First-principles data

GaVGe (P3₁12) (lattice fixed to that of VSiGe) was studied in DFT-r2SCAN, where its DOS within ~0.2 eV of EF equals 0.508 states/eV per atom. Experiment gives In4Te3 (Pnnm) a band gap of 0.48 eV (In4Se3 type, orthorhombic, direct). tetraindium tritelluride (Pnnm) was studied in DFT-HSE06, where its calculated bandgap equals 0.5 eV. silver dicyanamide (Pnma) (+1.5% biaxial strain parallel to (001)) was studied in DFT-r2SCAN, where its longest Ag bond length in the first coordination shell equals 2.076 Å and its strain along the (001) plane normal equals -1.617 %. In experiments on unstrained C (graphite, P63/mmc), the refractive index is 2.52 (at 550 nm, ellipsometry). Within mTASK, graphite (C) (P63/mmc) (+1.5% uniaxial strain along [1-100], other dimensions held) is found to have an optical reflectivity at a wavelength of 589 nm of 25.71 %, a refractive index at 589 nm of 2.358, an absorption index k at 589 nm of 1.192, a refractive index at 193 nm of 0.789 and an absorption index k at 193 nm of 0.974. Ti₅Cu₆W (Cmmm) was studied in vdW-DF2, where its DOS within ~0.4 eV of EF equals 1.005 states/eV per atom. Within DFT-PBEsol, Al₈Mo (I4/mmm) is found to have a minimum optical phonon frequency ω_min at the Γ point (imaginary modes negative) of 106.4 cm⁻¹. Within r2SCAN-L, silver gallium telluride (Amm2) is found to have a DOS within ~0.4 eV of EF of 0.271 states/eV per atom. Within DFT-r2SCAN, AlPt₂Mn (Cmmm) ((010)-plane biaxial strain: +3%, cell clamped out of plane) (remark: not the ground state) is found to have a total magnetic moment per atom of 1.1 μ_B/atom. Within DFT-HSE06, KRbH₂I₄ (I422) (ordered, space group I422, 33% unlike pairs) is found to have a calculated bandgap of 4.7 eV. SnBa₂Te₃ (C2/c) (+1.5% biaxial strain parallel to (001)) was studied in MACE-MPA-0 (machine-learned potential), where its total energy per atom referenced to zero strain equals 3.071 meV per atom and its average of the two in-plane principal stresses (tension taken as positive) equals 0.781 GPa. Co2Sn3 (C2/m) was studied in PET-OMat-S (machine-learned potential) (remark: without LO-TO splitting), where its highest optical phonon frequency at Γ equals 274 cm⁻¹. CaZrNb2O8 (I-4m2) (+4.5% shear strain between [110] and [001]) was studied in vdW-DF, where its calculated Eg^dir equals 3.275 eV. Within PET-MAD-S 1.6 (machine-learned potential), MoTaN₂ (Pmm2) is found to have an average volume per atom of 10 Å3/atom. Sn₅CoU (P4/mmm) was studied in DFT-HSE06, where its total magnetic moment per atom equals 0.5 μ_B/atom. Within DFT (LDA), KTlMnSnI6 (R3) is found to have an average volume per atom of 37 Å3/atom. ZnSb₂ (P3̄m1) was studied in WC, where its average volume per atom equals 24 Å3/atom. Within DFT-HSE06, Mg₅Hg₂S₄Se₃ (R3m) is found to have an average volume per atom of 25 Å3/atom. Within CHGNet 0.3.0 (machine-learned potential), MoPbF₆ (R3̄) (remark: without LO-TO splitting) is found to have a highest optical phonon frequency at Γ of 527 cm⁻¹. Pt₇Rh₂ (P3̄1m) was studied in DFT-HSE06, where its DOS within ~0.2 eV of EF equals 1.423 states/eV per atom. Within vdW-DF-cx, fluorine (I4/m) (pressure: 4 GPa) is found to have an average volume per atom of 12 Å3/atom. HfFePd6 (P4/mmm) (-1.6% biaxial strain in the (001) plane) was studied in DFT (LDA), where its calculated bandgap equals 0.0 eV. Within EV93, Zn₂HgS₂Se (R3m) is found to have a directionally averaged hole effective mass (harmonic mean) of 0.337 m_0. Ga₅CoU (P4/mmm) was studied in DFT-PBEsol, where its DOS within ~0.2 eV of EF equals 0.633 states/eV per atom. MnCaBaO₄ (I4mm) (+1.5% uniaxial strain parallel to [001]) was studied in DFT-PBEsol, where its average volume per atom equals 13 Å3/atom.